First-principles data

According to HISS+SOC, the (10-10) facet of trigonal SnIn<sub>2</sub>Rh<sub>2</sub> in P-3m1, no. 164 (t<sub>film</sub> = 3.8 Å) (remark: doubtful: it includes the strain energy of another functional's geometry) has a surface energy per unit area of 1.50 J/m2.